DFT results

The reaction C4H7O* + H2O → butanal + OH* at a full inhibitor layer of butanal (bound by butanal → C4H7O* + ½ H2; 3.8 per nm²) on bare Ru(0001) surface (1.57 nm² cell) was studied in RPBE//r²SCAN+rVV10 (remark: r2SCAN+rVV10 missed its lab check on layers' densities and losses; includes a rearrangement of the surface), where its barrier height measured from the adsorbed state equals 0.61 eV.
Within r²SCAN+rVV10, the reaction BH* → B* + H* (decomposition of an adsorbed fragment; the group's H moves to a surface Si atom that is two bonds from its site) bridging the two atoms of one dimer (Si and Si) on otherwise clean Si(001)-2×1 (2.36 nm² cell) (remark: this method missed its lab check on barriers) is found to have an activation energy of 1.71 eV and an energy barrier of the reverse step of 1.04 eV.
The reaction O-Zr(NMe2)3* → O-Zr(NMe2)(NMeCH2)* + HNMe2 (hydrogen transfer between ligands; following O-H* + Zr(NMe2)4 → O-Zr(NMe2)3* + HNMe2; the grafted Zr is bonded to one O and one OH of the surface) on α-cristobalite SiO2(101) with 4.9 single silanols per nm² (1.63 nm² cell) was studied in r²SCAN+rVV10 (remark: not checked against measurements; a lower path may exist), where its activation energy equals 1.32 eV.
Within rev-vdW-DF2//r²SCAN+rVV10, the reaction Si(nPr)(OMe)3 → Si(nPr)(OMe)2* + OMe* (Si(nPr)(OMe)3 = trimethoxy(propyl)silane) on Cu2O(100) with 5.6 bridging OH per 100 Å² (model for the native oxide on copper) (1.43 nm² cell) (remark: r2SCAN+rVV10 missed its lab check on barriers; a lower path may exist) is found to have a barrier height measured from the adsorbed state of 1.18 eV and a transition-state energy referenced to the reactants at infinite separation of 0.26 eV.